Computed values

1. MnONH (R3m, no. 160): r2SCAN+rVV10 shifted to the HSE06 gap refractive index at long wavelengths 2.47, electronic permittivity 6.09, refractive index at 589 nm 2.61, birefringence at long wavelengths 0.350, birefringence at 589 nm 0.420, Abbe number 14
2. Rb2OsO2F4 (C2/m, no. 12): r2SCAN shifted to the HSE06 gap refractive index at long wavelengths 1.74, electronic permittivity 3.04, refractive index at 589 nm 1.78, birefringence at long wavelengths 0.477, birefringence at 589 nm 0.538, Abbe number 26
3. LiMnGaF6 (P-31c): r2SCAN+U shifted to the HSE06 gap refractive index at long wavelengths 1.47, electronic permittivity 2.16, refractive index at 589 nm 1.48, birefringence at long wavelengths 0.007, birefringence at 589 nm 0.007, Abbe number 88
4. Fr2NaAs (P63/mmc, no. 194): r2SCAN+rVV10 shifted to the HSE06 gap refractive index at long wavelengths 2.92, electronic permittivity 8.52, refractive index at 589 nm 3.00, birefringence at long wavelengths 0.184, birefringence at 589 nm 1.239, onset of direct absorption at 1 per μm 0.57 eV
5. PuPoO4 (I41/amd): r2SCAN shifted to the HSE06 gap refractive index at long wavelengths 2.43, electronic permittivity 5.89, refractive index at 589 nm 2.52, birefringence at long wavelengths 0.025, birefringence at 589 nm 0.027, Abbe number 18
6. RbCu3Se2 (P-3m1, no. 164): r2SCAN+rVV10 shifted to the HSE06 gap refractive index at long wavelengths 2.32, electronic permittivity 5.37, refractive index at 589 nm 2.58, birefringence at long wavelengths 0.224, birefringence at 589 nm 0.454, onset of direct absorption at 1 per μm 2.56 eV
7. Mg2TeS4 (Fdd2): r2SCAN shifted to the HSE06 gap refractive index at long wavelengths 3.04, electronic permittivity 9.22, refractive index at 589 nm 4.16, birefringence at long wavelengths 0.403, birefringence at 589 nm 1.293, onset of direct absorption at 1 per μm 1.96 eV
8. Tl2PbCl2F2 (I4/mmm, no. 139): r2SCAN+rVV10 shifted to the HSE06 gap refractive index at long wavelengths 2.02, electronic permittivity 4.09, refractive index at 589 nm 2.10, birefringence at long wavelengths 0.153, birefringence at 589 nm 0.180, Abbe number 18
9. C5H5CuN3O5 (Pnma): r2SCAN+rVV10 shifted to the HSE06 gap refractive index at long wavelengths 1.72, electronic permittivity 2.98, refractive index at 589 nm 1.76, birefringence at long wavelengths 0.163, birefringence at 589 nm 0.172, Abbe number 27
10. Ba2FeNbO6 (Fm-3m, no. 225): r2SCAN+U shifted to the HSE06 gap refractive index at long wavelengths 2.23, electronic permittivity 4.96, refractive index at 589 nm 2.32, Abbe number 17, onset of direct absorption at 1 per μm 3.41 eV, calculated onset above band gap 0.07 eV
11. SrCuScS3 (Cmcm): r2SCAN shifted to the HSE06 gap refractive index at long wavelengths 2.54, electronic permittivity 6.44, refractive index at 589 nm 2.76, birefringence at long wavelengths 0.139, birefringence at 589 nm 0.192, onset of direct absorption at 1 per μm 2.54 eV
12. Rb3LaU2Te6 (C2/m, no. 12): r2SCAN+rVV10 shifted to the HSE06 gap refractive index at long wavelengths 2.51, electronic permittivity 6.31, refractive index at 589 nm 2.40, birefringence at long wavelengths 0.354, birefringence at 589 nm 0.158, onset of direct absorption at 1 per μm 1.44 eV
13. RbAgIrF6 (C2): r2SCAN shifted to the HSE06 gap refractive index at long wavelengths 1.57, electronic permittivity 2.46, refractive index at 589 nm 1.83, birefringence at long wavelengths 0.137, birefringence at 589 nm 0.488, onset of direct absorption at 1 per μm 2.15 eV
14. Ca3P2F (C2/c, no. 15): r2SCAN shifted to the HSE06 gap refractive index at long wavelengths 2.46, electronic permittivity 6.04, refractive index at 589 nm 2.75, birefringence at long wavelengths 0.197, birefringence at 589 nm 0.316, onset of direct absorption at 1 per μm 2.24 eV
15. SnO2 (Pnma): r2SCAN shifted to the HSE06 gap refractive index at long wavelengths 1.87, electronic permittivity 3.50, refractive index at 589 nm 1.91, birefringence at long wavelengths 0.083, birefringence at 589 nm 0.079, Abbe number 31; vs experiment: SnO2 (cassiterite, P42/mnm): size of the birefringence 0.1 (single crystal, at 589 nm); SnO2 (rutile, P42/mnm): refractive index 2 (approximate), electronic permittivity 4 (directional average)
16. K2AuInCl6 (P1, no. 1): r2SCAN+rVV10 shifted to the HSE06 gap refractive index at long wavelengths 1.78, electronic permittivity 3.16, refractive index at 589 nm 1.81, birefringence at long wavelengths 0.105, birefringence at 589 nm 0.113, Abbe number 30
17. Cs3Mg2Br5Cl2 (I4/mmm, no. 139): r2SCAN+rVV10 shifted to the HSE06 gap refractive index at long wavelengths 1.75, electronic permittivity 3.05, refractive index at 589 nm 1.78, birefringence at long wavelengths 0.004, birefringence at 589 nm 0.005, Abbe number 37
18. C16H18 (C2/c, no. 15): r2SCAN+rVV10 shifted to the HSE06 gap refractive index at long wavelengths 1.75, electronic permittivity 3.06, refractive index at 589 nm 1.78, birefringence at long wavelengths 0.101, birefringence at 589 nm 0.114, Abbe number 32
19. CsPbGaF6 (P312, no. 149): r2SCAN shifted to the HSE06 gap + SOC refractive index at long wavelengths 1.51, electronic permittivity 2.28, refractive index at 589 nm 1.53, birefringence at long wavelengths 0.033, birefringence at 589 nm 0.034, Abbe number 42
20. dolomite-type BaTi(BO3)2: r2SCAN shifted to the HSE06 gap refractive index at long wavelengths 1.89, electronic permittivity 3.57, refractive index at 589 nm 1.93, birefringence at long wavelengths 0.121, birefringence at 589 nm 0.133, Abbe number 28
21. CsIO4 (Pnma, no. 62): r2SCAN shifted to the HSE06 gap refractive index at long wavelengths 1.69, electronic permittivity 2.86, refractive index at 589 nm 1.72, birefringence at long wavelengths 0.002, birefringence at 589 nm 0.003, Abbe number 35
22. PaVCl6 (C2/m, no. 12): r2SCAN+U+rVV10 shifted to the HSE06 gap refractive index at long wavelengths 1.82, electronic permittivity 3.31, refractive index at 589 nm 1.85, birefringence at long wavelengths 0.094, birefringence at 589 nm 0.109, Abbe number 33
23. LiNO3 (R-3c, no. 167): r2SCAN shifted to the HSE06 gap refractive index at long wavelengths 1.68, electronic permittivity 2.81, refractive index at 589 nm 1.70, birefringence at long wavelengths 0.369, birefringence at 589 nm 0.395, Abbe number 39; vs experiment: refractive index 1.737 (at 589 nm, in the basal plane)
24. CaHI (P4/nmm): r2SCAN+rVV10 shifted to the HSE06 gap refractive index at long wavelengths 2.05, electronic permittivity 4.21, refractive index at 589 nm 2.12, birefringence at long wavelengths 0.017, birefringence at 589 nm 0.010, Abbe number 22
25. ReO3F (P2/c, no. 13): r2SCAN+rVV10 shifted to the HSE06 gap refractive index at long wavelengths 2.07, electronic permittivity 4.28, refractive index at 589 nm 2.14, birefringence at long wavelengths 0.062, birefringence at 589 nm 0.062, Abbe number 22
26. PbCuNiF6 (P-31c, no. 163): r2SCAN+U shifted to the HSE06 gap refractive index at long wavelengths 1.58, electronic permittivity 2.51, refractive index at 589 nm 1.60, birefringence at long wavelengths 0.020, birefringence at 589 nm 0.021, Abbe number 53
27. CsKEu2I6 (Amm2, no. 38): r2SCAN+rVV10 shifted to the HSE06 gap refractive index at long wavelengths 1.77, electronic permittivity 3.14, refractive index at 589 nm 1.82, birefringence at long wavelengths 0.011, birefringence at 589 nm 0.014, Abbe number 23
28. Rb4HCl3 (Cmmm, no. 65): r2SCAN+rVV10 shifted to the HSE06 gap refractive index at long wavelengths 1.56, electronic permittivity 2.43, refractive index at 589 nm 1.58, birefringence at long wavelengths 0.000, birefringence at 589 nm 0.000, Abbe number 34
29. Mg3Ni3PtO8 (R-3m): r2SCAN+U shifted to the HSE06 gap refractive index at long wavelengths 2.01, electronic permittivity 4.04, refractive index at 589 nm 2.05, birefringence at long wavelengths 0.018, birefringence at 589 nm 0.018, Abbe number 33
30. LiCuSe (Pnma, no. 62): r2SCAN shifted to the HSE06 gap refractive index at long wavelengths 2.74, electronic permittivity 7.52, refractive index at 589 nm 3.07, birefringence at long wavelengths 0.069, birefringence at 589 nm 0.151, onset of direct absorption at 1 per μm 1.85 eV
31. SrAg3Ti4O12 (Im-3, no. 204): r2SCAN shifted to the HSE06 gap refractive index at long wavelengths 2.72, electronic permittivity 7.42, refractive index at 589 nm 4.38, onset of direct absorption at 1 per μm 2.00 eV, calculated onset above band gap 0.32 eV, onset of direct absorption at 10 per μm 2.05 eV
32. KCaSbCl6 (P312, no. 149): r2SCAN+rVV10 shifted to the HSE06 gap refractive index at long wavelengths 1.83, electronic permittivity 3.37, refractive index at 589 nm 1.90, birefringence at long wavelengths 0.030, birefringence at 589 nm 0.034, Abbe number 18